Simulation summary

Formula & Space group & System & Method & Remark & Result \\
\hline
cubic rhodium (Rh) & Fm-3m, no. 225 & V replacing Rh at the coherent twin interface with (111) twin plane & DFT (r2SCAN) & - & Bader charge of V (on the site nearest the fault plane) 1.29 e; distance from V to its nearest atom (on the site nearest the fault plane) 2.644 Å; Bader charge of V (far from the fault) 1.30 e; distance from V to its nearest atom (far from the fault) 2.65 Å; relaxation volume (far from the fault) -1.0 Å³ \\
silicon-I & - & sulfur–chlorine defect pair (S_Si–Cl_i), charge 0, spin 1/2, about Cs symmetry, nucleus: Cl with 1 Si at 2.09 Å, part of the defect, 2.76 Å from the atom with the most spin & PBEsol on HSE06 geometries & - & quadrupole coupling eQVzz/h of ³⁵Cl -35.6 MHz; net spin on the atom (in its Voronoi cell) 0.024 electrons \\
interstitial F in a non-crystalline In-Ga-Zn mixed oxide (In:Ga:Zn = 2:1:1 by moles of metal) & - & site of a twofold-coordinated fluoride anion at charge -1, F–In distances of 2.11 and 2.30 Å, Fermi energy at the conduction band edge, with respect to ½F2 & DFT (r2SCAN) & a learned potential made the glass; not checked against measurements; one site in one model; includes a lasting rearrangement of the glass & formation energy (charge -1) -3.12 eV \\
β-Si3N4(0001) surface terminated with 6.0 OH nm⁻² and 6.0 NH nm⁻² & - & HfCl4 adsorbed on a full inhibitor layer of bis(dimethylamino)dimethylsilane (bound by SiMe2(NMe2)2 + H* → SiC4H12N* + C2H7N; 2.0 per nm²), 1.50 nm² supercell & HSE06-D3(BJ)//r2SCAN+rVV10 & not checked against measurements; the slab has a lower form & molecular adsorption energy (negative if bound) -0.88 eV \\
bare NiSi(010), in the setting Pnma, whose b is the shortest axis & - & surface Ni atom (bonded to 5 Si, and to Ta of the adsorbate; 0.2 Å below the adsorbate-free surface's top heavy atom) beside reacted TaCl5 (split into Cl3Ta (on Ni and Si) and 2 × Cl (on Si)), coverage 0.89 per nm² & r2SCAN ΔSCF on r2SCAN+rVV10 geometries & its lab check passed, but had no case like this; the thin slab distorts; the surface is metastable, as it has a lower form; its calibration, in a metal, may not carry over; other products may be lower & core-level Ni 2p3/2 binding energy (from the Fermi level, calibrated to one measured line) 853.61 eV \\
a-InGaZnO4 (cooling rate 270 K/ps) & - & O atom (bonded to 1 Ga and 2 Zn; 3.65 Å from the defect) at interstitial H (charge +1; as a hydroxyl; nearest metals Zn at 2.3 Å, In at 2.5 Å, Zn at 2.8 Å, In at 2.9 Å and Zn at 3.1 Å) & LAK on r2SCAN geometries & such values missed their lab check; a learned potential made the glass & quadrupole coupling C_Q of ¹⁷O 4.50 MHz \\
clean ruthenium (0001) surface & - & reaction [C4H10O3P]H* + HfCl4 → [C4H10O3P]HfCl3* + HCl at a full inhibitor layer of butylphosphonic acid (bound by BuPO3H2 → PC4H10O3* + ½ H2; 5.7 per nm²), 1.57 nm² supercell, gas pressure 10 Pa & transition-state theory on r2SCAN+rVV10 & not checked against measurements; a chelated product may be lower; a higher saddle may lie on the way; an unconfirmed saddle; the reference layer relaxed to a lower form; the separated products may be too high; with estimated vibrations & log10 of the net rate per site in s⁻¹, ignoring competing reactions (150 °C) -18.0; log10 of the net rate per site in s⁻¹, ignoring competing reactions (250 °C) -14.2; log10 of the net rate per site in s⁻¹, ignoring competing reactions (350 °C) -11.6 \\
gas-phase dissociation Nb(NtBu)H2⁻ → Nb(NtBu)H + H⁻ & - & - & ωB97M-V//ωB97X-D3(BJ) & not checked against measurements & dissociation energy at 0 K 3.38 eV \\
In-Ga-Zn oxide (amorphous, 2:2:1 metal atomic ratio) & - & Zn atom (bonded to 4 O at 1.89 to 2.12 Å), quenched structure 2, no defects & HSE06 on r2SCAN geometries & such values missed their lab check; a learned potential made the glass; the sign means little, as η is near 1 & quadrupole coupling C_Q of ⁶⁷Zn -20.5 MHz \\
SiO2 (amorphous, dried, strained and exposed Si, free OH: 1.4/nm²) & - & surface O atom (bonded to Si, and to Hf of the adsorbate; 0.8 Å below the adsorbate-free surface's top heavy atom) beside reacted HfCl4 (split into Cl3Hf (on O) and Cl (on Si)), at a coverage of 0.69/nm² & r2SCAN on r2SCAN+rVV10 geometries & one small patch, and a learned potential made the glass; the surface is metastable, as it has a lower form; other products may be lower & Bader charge of O (ground state) -1.40 e; Bader charge of O (with the core hole, counting its charge) -0.81 e \\
4-layer hexagonal (4H) form of SrCeO3 & - & sp. gr. P31c, zero applied stress & r2SCAN+rVV10 & not checked against measurements; the 4H hexagonal cell is probably only metastable; the 4H hexagonal cell's phonons weren't tested & mean bond length of Sr 2.537 Å; effective coordination number of Sr 5.7; mean bond length of Ce 2.264 Å; effective coordination number of Ce 6 \\
rock salt tantalum carbide & - & chromium at the tantalum position (Cr_Ta) & DFT (r2SCAN) & not checked against measurements & relaxation volume -2.6 Å³; local moment on the solute 2.4 μB; change in the total moment from the defect 2.1 μB; slope of the formation energy with tensile biaxial strain in the (001) plane 89 meV/%; slope of the formation energy with tensile strain under uniaxial stress along [100] 38 meV/% \\
two-atom system of uncharged Ar and Ti in free space & - & screened-to-unscreened ratio of the internuclear potential, for the lowest state found & scalar-relativistic r2SCAN & not checked against measurements; r2SCAN's free Ti atom has a configuration that isn't the lowest in CCSD(T) & screening function (2.4 Å apart) 0.000145; screening function (2.6 Å apart) 6.71e-05; screening function (2.8 Å apart) 3.01e-05; screening function (3 Å apart) 1.13e-05 \\
cubic sodium chloride (NaCl) & Fm-3m, no. 225 & (110)-oriented surface, 15.8 Å thick slab, relaxed (1×1) surface cell, cleaved between planes 1.98 Å apart, both surfaces terminated by Na and Cl, topmost Cl atom & DFT (r2SCAN) & - & outward displacement from the bulk site 0.00 Å; lateral displacement from the bulk site 0.00 Å; Bader charge -0.88 e; shortest Cl-Na distance 2.744 Å \\
a free-standing (111) film of 2 cation layers cut from polar orthorhombic (Pca21) Hf0.5Zr0.5O2 & - & polar axis c, Hf and Zr in alternate planes, with 1 × (F⁻ added on the positive face and O replaced by F on the negative face) per 45 Å² cell & one-shot HSE06 on r2SCAN+rVV10 orbitals and geometries & not checked against measurements; the k-mesh can miss a band edge & ionisation energy (polarization's positive face) 8.32 eV; ionisation energy (polarization's negative face) 7.78 eV; electron affinity (polarization's positive face) 2.86 eV; electron affinity (polarization's negative face) 2.32 eV; calculated band gap (counting any surface states) 5.5 eV \\
gaseous tricarbonyl(2,3-dimethylbutadiene)ruthenium (Ru(dmbd)(CO)3) & - & C atom (bonded to O and Ru; one of 3 alike), isolated molecule & r2SCAN on r2SCAN+rVV10 geometries & - & Bader charge of C (ground state) 0.98 e; Bader charge of C (with the core hole, counting its charge) 0.42 e \\